DFT results

1. orthorhombic GaInS₃ (space group No. 36), biaxially strained by +0.75% in the (010) plane: PET-OMat-S+D3(BJ) (machine-learned potential) average volume per atom 22.4 Å^3/atom
2. cubic Ta₃Te (space group No. 223): r2SCAN average volume per atom 18.4 Å^3/atom
3. SnGe (space group Pmma), at 4 GPa: GFN1-xTB (tight binding) average volume per atom 26.8 Å^3/atom
4. Ti10PbSi (space group C2/m): HSE06 average volume per atom 17.1 Å^3/atom
5. cubic BaO₆SrWZn (space group No. 216): SevenNet-0 (machine-learned potential) average volume per atom 13.6 Å^3/atom
6. MgTaCo2 (space group P4/mmm), +0.8% biaxial strain in the (001) plane: HISS (remark: doubtful) average volume per atom 15.5 Å^3/atom
7. tetragonal AlPdRhZn (space group No. 99), at 12 GPa: r2SCAN average volume per atom 12.8 Å^3/atom
8. Sr3InO (space group Pm-3m), -2% biaxial strain in the (001) plane: SevenNet-l3i5 (machine-learned potential) average volume per atom 28.2 Å^3/atom
9. monoclinic CGe₄SiSn₂ (space group No. 6): HSE06 average volume per atom 21.9 Å^3/atom
10. zinc-blende GaSb (space group F-43m), +3% biaxial strain in the (110) plane: PET-OMat-S+D3(BJ) (machine-learned potential) average volume per atom 30.1 Å^3/atom
11. orthorhombic AuCd₅Pd₂ (space group No. 65): PET-OMat-S (machine-learned potential) (remark: doubtful: it relaxed to a cell whose proportions differ from the given one's by over 8%) average volume per atom 18.8 Å^3/atom
12. tetragonal BaCoRhSb₂ (space group No. 119): PET-OMat-S (machine-learned potential) average volume per atom 24.7 Å^3/atom
13. monoclinic Se₄SnZr (space group No. 10): r2SCAN+D3(BJ) average volume per atom 26.4 Å^3/atom
14. orthorhombic GaNi₂Sc₂ (space group No. 71): PBEsol average volume per atom 15.4 Å^3/atom
15. cubic InNi₃ (space group No. 221), uniaxial [110] strain of +1%: MACE-MPA-0 (machine-learned potential) average volume per atom 13.1 Å^3/atom
16. tetragonal Cl₂Cs₂I₂Mg (space group No. 139), uniaxial [100] strain of -0.75%: r2SCAN+D3(BJ)-ATM average volume per atom 36.5 Å^3/atom